When Cs3ScF6 (cesium hexafluoroscandate) (Fm-3m) (constrained to the Cs3TbF6 lattice) is calculated with HSE06+BSE, the EB of the lowest-lying direct exciton is 2.589 eV, the photon energy of the first optically allowed exciton resonance is 5.639 eV and the 589 nm refractive index with excitonic contributions included is 1.559.

When SrCaS2O8 (R-3) is calculated with HSE06+BSE, the EB of the lowest-lying direct exciton is 1.141 eV and the 589 nm refractive index with excitonic contributions included is 1.709.

We ran HSE06+BSE on C3H3BrO2 (Cmc21) (at 2 GPa) and found that its EB of the lowest-lying direct exciton is 1.812 eV, its photon energy of the first optically allowed exciton resonance is 3.228 eV and its optical absorption threshold at 10 per micron is 3.092 eV.

Experimentally, CaB2F8 (Pbca) has a refractive index of 1.36 (single crystal, at 589 nm, middle principal value). When CaB2F8 (P-3m1) is calculated with HSE06+BSE, the EB of the lowest-lying direct exciton is 1.927 eV, the photon energy of the first optically allowed exciton resonance is 8.611 eV and the 589 nm refractive index with excitonic contributions included is 1.413.

When CdPbMg2O4 (Pmm2) is calculated with HSE06+BSE, the EB of the lowest-lying direct exciton is 0.438 eV.

We ran G0W0+BSE on In2PbZrO6 (R3) and found that its EB of the lowest-lying direct exciton is 0.547 eV, its photon energy of the first optically allowed exciton resonance is 3.798 eV, its optical absorption threshold at 10 per micron is 3.657 eV, its reflectance at 589 nm is 16.41 % and its refractive index n (λ = 589 nm) is 2.362.

When Ca3Nb2O8 (R-3m) is calculated with HSE06+BSE, the EB of the lowest-lying direct exciton is 0.796 eV, the photon energy of the first optically allowed exciton resonance is 5.093 eV and the 589 nm refractive index with excitonic contributions included is 1.990.

We ran HSE06+BSE on Ge3AsO4F3 (P1) and found that its EB of the lowest-lying direct exciton is 1.207 eV, its photon energy of the first optically allowed exciton resonance is 3.734 eV and its 589 nm refractive index with excitonic contributions included is 2.004.